{"formula": "iridium monosilicide (IrSi)", "sg": "Pnma", "case": "interstitial He (He_i) diffusion, via kick-out of Si by He, along the fastest diffusion direction, [010]", "xc": "RPBE + harmonic transition-state theory on rescaled r²SCAN geometries and vibrations", "remark": "not checked against measurements; the barrier within one plane is at rougher settings; one hop wasn't confirmed by a DFT saddle, so a barrier may be higher; most of the impurity would be trapped at vacancies, so a measured diffusivity would be lower", "log10 of the diffusivity in m²/s (100 °C)": -18.1, "log10 of the diffusivity in m²/s (400 °C)": -12.6, "log10 of the diffusivity in m²/s (800 °C)": -10.1, "activation energy of diffusion (Arrhenius slope at 400 °C) [eV]": 0.91, "log10 of the diffusion prefactor D0 in m²/s (400 °C)": -5.8}
{"formula": "TiAlN2", "sg": "I4_1/amd", "case": "interstitial He (He_i) diffusion, least favorable direction for diffusion, contained in the (001) plane", "xc": "r²SCAN+rVV10 + harmonic transition-state theory on rescaled r²SCAN geometries and vibrations", "remark": "not checked against measurements; most of the impurity would be trapped at vacancies, so a measured diffusivity would be lower", "log10 of the diffusivity in m²/s (100 °C)": -11.7, "log10 of the diffusivity in m²/s (400 °C)": -9.5, "log10 of the diffusivity in m²/s (800 °C)": -8.5, "activation energy of diffusion (Arrhenius slope at 400 °C) [eV]": 0.35, "log10 of the diffusion prefactor D0 in m²/s (400 °C)": -6.9}